{"compound": "the reaction AlBrI* → AlI* + Br* on Al-terminated Al3Ta(110)", "method": "rev-vdW-DF2", "breaking Al-Br bond distance at the TS [Å]": 3.35, "modulus of the imaginary harmonic frequency of the transition structure on a rigid slab [cm^-1]": 46, "ZPE(TS) − ZPE(reactant state) [eV]": -0.01}
{"compound": "surface reaction Al(C2H5)Br* → Al(C2H5)* + Br* on the Al-terminated γ-TiAl(110) surface", "method": "rev-vdW-DF2", "breaking Al-Br bond distance at the TS [Å]": 3.34, "modulus of the imaginary harmonic frequency of the transition structure on a rigid slab [cm^-1]": 29, "q_Bader(ads) at the TS [e]": -0.80, "ZPE(TS) − ZPE(reactant state) [eV]": 0.00}
{"compound": "the reaction AlBr3* → AlBr2* + Br* on Al/Sc-terminated Al3Sc(111)", "method": "rev-vdW-DF2", "breaking Al-Br bond distance at the TS [Å]": 3.43, "modulus of the imaginary harmonic frequency of the transition structure on a rigid slab [cm^-1]": 21, "q_Bader(ads) at the TS [e]": -1.29, "ZPE(TS) − ZPE(reactant state) [eV]": -0.01}
{"compound": "surface decomposition of AlH2Br* to AlH2* + Br* on the Al termination of Al3Ti(110)", "method": "rev-vdW-DF2", "breaking Al-Br bond distance at the TS [Å]": 3.07, "modulus of the imaginary harmonic frequency of the transition structure on a rigid slab [cm^-1]": 40, "q_Bader(ads) at the TS [e]": -1.23, "ZPE(TS) − ZPE(reactant state) [eV]": -0.03}